First-principles data

Calculations on CsNaTcF6 (space group P-31c) with r2SCAN meta-GGA yield a magnetisation of 0.19 T.

With r²SCAN+rVV10, we obtain for CuLa4Te3 (space group Cmmm) a magnetisation of 0.042 T and a spin polarisation at Fermi level of -26 %.

With r²SCAN+U, we obtain for MoCr3Rb2F12 (space group C2/m) a magnetisation of 0.32 T and a spin polarisation at Fermi level of 100 %.

Calculations on Mo2Cr2LaSr3O12 (space group Pm) with r²SCAN+U yield a magnetisation of 0.14 T.

With r2SCAN meta-GGA, we obtain for Sc12Fe6Al (space group Im-3) a magnetisation of 0.26 T and a spin polarisation at Fermi level of -19 %.

With r2SCAN meta-GGA, we obtain for MnRh4Ga3 (space group R-3m) a magnetisation of 0.50 T and a spin polarisation at Fermi level of 4 %.

With r2SCAN meta-GGA, we obtain for Pt2NiFe (space group I4/mmm) a magnetisation of 1.07 T and a spin polarisation at Fermi level of -66 %.

With r²SCAN+U, we obtain for YCrO4 (space group I4122) a magnetisation of 0.15 T.